DFT results

[DFT-LDA] rhombohedral ordered Al0.5InGa0.5O3 in R3 (remark: doubtful: it includes the strain energy of another functional's geometry): mixing energy relative to In3GaO6 and Al3GaO6 in the R3 structure = 12.54 meV atom⁻¹